Compound; Space group; Case; Theory; Computed band gap E_g [eV]; expt.
Y₃Sc₂AlN₆; Pmm2; -; SCAN; 0.60; -
SiSn; P3m1; -2.25% biaxial strain in the (0001) plane; B1WC; 1.09; -
PtCoNi2Al4; Amm2; -; HSE; 0.00; -
Au4In3Sn3Sb2; R3m; +1% biaxial strain in the (0001) plane; r2SCAN+SOC; 0.00; -
rutile TiO2; P42/mnm; -; HSEsol; 3.25; band gap = 3.02 eV (rutile, direct)
Ti₂Mo₂Ru; I4/mmm; +2.4% [100] uniaxial strain; r²SCAN; 0.00; -
ordered SnCdSe₁.₅Te₀.₅; C2/m; under an applied pressure of 1 GPa; HSE; 0.00; -
MgAl₂GeN₄; I4̄2m; -; mBJ; 4.72; -